formula & system & method & remark & result \\
\hline
S_Si at the (131) twin boundary in C54 TiSi$_2$ & most stable site, one solute atom per 0.73 nm², with a the shortest axis and c the longest & r²SCAN & - & shortest S-Ti distance from the solute 2.46 Å; shortest S-Si distance from the solute 2.67 Å; Bader charge of the S solute -1.25 e; Voronoi volume of the S solute 14.1 Å³ \\
S_Si at the coherent C54-TiSi$_2$(001)/O-terminated SiO$_2$(0001) (α-quartz) interface & most stable site, one solute atom per 0.59 nm², matched at 1:1 surface cells, rotated by 0.1°, SiO2 strained by -2.9% and -3.4%, with a the shortest axis and c the longest & r²SCAN & an idealized interface, with no sites tried inside the SiO2 & shortest S-Ti distance from the solute 2.54 Å; shortest S-Si distance from the solute 2.77 Å; shortest S-O distance from the solute 3.35 Å; Bader charge of the S solute -1.08 e; Voronoi volume of the S solute 19.2 Å³ \\
S substituting for Si at the coincidence interface of C54 TiSi2(001) with Si-terminated 3C-SiC(111) & most stable site, one solute atom per 0.59 nm², matched at 3:7 surface cells, rotated by 10.7°, SiC strained by 1.6% and 1%, with a the shortest axis and c the longest & r²SCAN & an idealized interface, with no sites tried inside the SiC & shortest S-Ti distance from the solute 2.39 Å; shortest S-Si distance from the solute 2.42 Å; Bader charge of the S solute -1.16 e; Voronoi volume of the S solute 15.5 Å³ \\